DFT results

When Cu_Mg in MgSc2SnO6 (R3, rhombohedral) (1-in-4 replacement) is calculated with GGA-PBEsol, the net spin magnetisation per cell is 1 μB and the maximum local spin moment is 0.626 μB.
We ran GGA-PBEsol on Mo substituting for Cr in HfCrRuAl (F-43m) (1 in 8) (remark: doubtful: the moment doesn't fit the electron count, so bands are partly filled on this k-mesh) and found that its net spin magnetisation per cell is 23.55 μB and its maximum local spin moment is 2.617 μB.
We ran GGA-PBEsol on Pb_Li (next to 1 As, 3 Li and 2 Sb) in Cs2Li4AsSb (Pmm2, orthorhombic) (1-in-16 replacement) (remark: doubtful) and found that its net spin magnetisation per cell is 0.246 μB and its maximum local spin moment is 0.032 μB.
We ran r²SCAN on C_O (site 1 of 2) in trirutile MgTa2O6 (1-in-24 replacement) and found that its net spin magnetisation per cell is 2 μB and its maximum local spin moment is 1.079 μB.
We ran r²SCAN on Si substituting for N (site 2 of 3) in Ca3N2 (C2/m) (1 in 12) and found that its net spin magnetisation per cell is 1 μB and its maximum local spin moment is 0.376 μB.
When Al substituting for Ti in TiSiO4 (F-43m) (1 in 4) is calculated with LAK, the net spin magnetisation per cell is 1 μB and the maximum local spin moment is 0.125 μB.
When Co substituting for Sn in SnSb2Te4 (R-3m) (1 in 4) is calculated with rVV10 (remark: doubtful: the moment doesn't fit the electron count, so bands are partly filled on this k-mesh), the net spin magnetisation per cell is 2.476 μB and the maximum local spin moment is 1.832 μB.
When Mg_V in NbVO5 (Pnma, orthorhombic) (1-in-4 replacement) is calculated with GGA-PBEsol, the net spin magnetisation per cell is 3 μB and the maximum local spin moment is 0.696 μB.
We ran GGA-PBEsol on a neutral P vacancy in Ag3MnP2O8 (P-1) (42-atom cell) (remark: doubtful: the cell isn't fully relaxed) and found that its net spin magnetisation per cell is 7 μB and its maximum local spin moment is 2.735 μB.
We ran GGA-PBEsol on Ga_Si× in CdGa2SiO6 (P-3m1, trigonal) (40-atom supercell) (remark: doubtful) and found that its net spin magnetisation per cell is 0.903 μB.
We ran LDA on V_Bi× (site 3 of 3) in Bi2S3 (P-1, triclinic) (30-atom supercell) (remark: doubtful) and found that its net spin magnetisation per cell is 0.332 μB and its maximum local spin moment is 0.035 μB.
When H_i× in K3NaZn2Sn2 (Pm, monoclinic) (32-atom supercell) is calculated with MS-B86bl (remark: doubtful), the net spin magnetisation per cell is 0.249 μB and the maximum local spin moment is 0.011 μB.